RuZn$_4$Cd$_2$ (space group I4/mmm) | r2SCAN+SOC (remark: doubtful: it includes the strain energy of another functional's geometry) | energy of mixing from RuZn6 and RuCd6 in the Fm-3m structure: 69.83 meV/atom